Q: What does DFT-r2SCAN give for Ir2NiZn5 [I4/mmm, #139]?
A: The magnitude of C_Q(Ir) is 165 MHz and the Ir NQR frequency ν_NQR (highest line) is 82.5 MHz.

Task: estimate the DFT-r2SCAN result for AuCa2ClO2 [R-3m, #166].
Answer: magnitude of C_Q(Au) 596 MHz and Au NQR frequency ν_NQR (highest line) 298 MHz

Task: estimate the DFT-r2SCAN result for AuCaO6Se2 [C2/c, #15].
Answer: magnitude of C_Q(Au) 264 MHz and Au NQR frequency ν_NQR (highest line) 138 MHz

Q: What does DFT-r2SCAN give for Ca2Pd3AuSi4 [P-4m2]?
A: The magnitude of C_Q(Au) is 6.96 MHz and the Au NQR frequency ν_NQR (highest line) is 3.48 MHz.

Task: estimate the DFT-r2SCAN result for Zr2AuZn6 [P-3m1].
Answer: magnitude of C_Q(Au) 105 MHz and Au NQR frequency ν_NQR (highest line) 52.3 MHz

Task: estimate the DFT-r2SCAN result for Ba2Pt3AuIn4 [P-4m2].
Answer: magnitude of C_Q(Au) 310 MHz and Au NQR frequency ν_NQR (highest line) 155 MHz

Q: What does DFT-r2SCAN give for AuGaNi [Cmcm, #63]?
A: The magnitude of C_Q(Au) is 187 MHz and the Au NQR frequency ν_NQR (highest line) is 94.4 MHz.

Task: estimate the r2SCAN+rVV10 result for BaSrAu2Sb2 [P-3m1].
Answer: magnitude of C_Q(Sr) 0.360 MHz, Sr NQR frequency ν_NQR (highest line) 0.060 MHz, V_zz(Au) 41.3 ×10²¹ V/m², EFG asymmetry parameter η at the Au site 0.00, magnitude of C_Q(Au) 547 MHz and Au NQR frequency ν_NQR (highest line) 273 MHz

Task: estimate the DFT-r2SCAN result for AuCCa2Ir [P4/mmm, #123].
Answer: magnitude of C_Q(Ir) 1832 MHz, Ir NQR frequency ν_NQR (highest line) 916 MHz, V_zz(Au) 5.42 ×10²¹ V/m², EFG asymmetry parameter η at the Au site 0.00, magnitude of C_Q(Au) 71.7 MHz and Au NQR frequency ν_NQR (highest line) 35.8 MHz

Q: What does DFT-r2SCAN give for Ba2Ir2NSn2 [C2/m, #12]?
A: The magnitude of C_Q(Ir) is 155 MHz and the Ir NQR frequency ν_NQR (highest line) is 89.4 MHz.

Q: What does DFT-r2SCAN give for Ca2Cu4AuGe3 [P-4m2]?
A: The magnitude of C_Q(Au) is 201 MHz and the Au NQR frequency ν_NQR (highest line) is 101 MHz.

Task: estimate the DFT-r2SCAN result for HgIr2O6Pd [Cmmm, #65].
Answer: magnitude of C_Q(Ir) 212 MHz and Ir NQR frequency ν_NQR (highest line) 109 MHz